DFT results

compound, method, remark, result
MgGeP2(110) on a MgGeAs2(110) substrate, r2SCAN+rVV10, not checked against measurements, band offset VBM(MgGeP2) − VBM(MgGeAs2) -0.45 eV; band offset CBM(MgGeP2) − CBM(MgGeAs2) 0.02 eV
Ti2C(111) on top of LiC(112), r2SCAN+rVV10, this method failed a lab check: work of separation, interface separation energy 2.76 J m-2
Ga solute in Ti, DFT-r2SCAN, -, dγ_SF/dc -19.811 mJ/m² per at.%; γ_SF of the pure metal 349.498 mJ/m²; volume misfit of the solute atom -3.823 Å3
Fm-3m HfO2(111) on P63mc GaN(10-10), r2SCAN+rVV10, -, interface separation energy 1.75 J m-2; minimum distance across the interface d_min 1.92 Å; interface dipole -0.08 eV
CaZrO3/KTa0.75Nb0.25O3 on SrTiO3(001), a dielectric-dependent hybrid with spin–orbit coupling, this method failed a lab check: barrier for electrons, band offset CBM(KTa0.75Nb0.25O3) − CBM(CaZrO3) -2.539 eV
SrS2(112) on top of Ba2BiSbO6(11-20), r2SCAN+rVV10, -, interface separation energy 1.32 J m-2; minimum distance across the interface d_min 2.54 Å; interface dipole -0.15 eV
Zn(0001) bonded to Li3PO4(110), r2SCAN+rVV10, -, interfacial distance 2.53 Å
Ag(111) bonded to TaB(101), r2SCAN+rVV10, -, work of interfacial separation per unit area 2.41 J m-2; interfacial work of adhesion (bounded above by 2γ of the metal) 2.41 J m-2; Young's contact angle 19 degrees; interfacial distance 2.06 Å
I4/mmm CaO2(001) on F-43m CdS(110), r2SCAN+rVV10, -, interface separation energy 0.38 J m-2; minimum distance across the interface d_min 2.42 Å; interface dipole -0.49 eV
La(111) bonded to NiSi(210), r2SCAN+rVV10, this method failed its lab check, work of interfacial separation per unit area 3.26 J m-2; interfacial work of adhesion (bounded above by 2γ of the metal) 1.70 J m-2; Young's contact angle 0 degrees
K(111) on top of hexagonal ZnS(0001)A [4H polytype], r2SCAN+rVV10, -, minimum distance across the interface d_min 3.01 Å; interface dipole -2.87 eV
YAu contact on AlGaN2(0001), DFT-r2SCAN, -, interface energy E_int 0.04 J m-2
NiAl(110) bonded to PbF2(111), r2SCAN+rVV10, -, interfacial distance 2.03 Å
junction between NaTaO3 and BaTiO3 grown on NaTaO3(001), a dielectric-dependent hybrid with spin–orbit coupling, -, band offset VBM(NaTaO3) − VBM(BaTiO3) -0.729 eV; calculated band gap E_g of NaTaO3 4.481 eV; calculated band gap E_g of BaTiO3 3.199 eV
AlInN2(100) [wurtzite (11-20)] on top of Ba3Nb2O8(0001), r2SCAN+rVV10, -, interface separation energy 1.05 J m-2; minimum distance across the interface d_min 1.85 Å; interface dipole 4.02 eV
monolayer SnO on Ni(100), r2SCAN+rVV10, -, ideal work of separation (unrelaxed) 1.964 J m-2; interlayer distance 2.157 Å; contact work function 5.005 eV; change in vacuum level upon adsorption of the 2D material -0.977 eV